Formula & Case & Functional & Mean length of the Si atom's bonds to the host (in the top atomic layer) [Å] & Mean length of the Si atom's bonds to the host (in the second atomic layer) [Å] & Mean length of the Si atom's bonds to the host (in the third atomic layer) [Å] & Mean length of the Si atom's bonds to the host (in the fourth atomic layer) [Å] & Mean length of the Si atom's bonds to the host (in the sixth atomic layer) [Å] \\
\hline
InAs(110) clean surface & neutral Si atom on In's site, 1.57 nm² cell & r²SCAN+rVV10 & 2.38 & 2.39 & 2.41 & 2.42 & 2.43 \\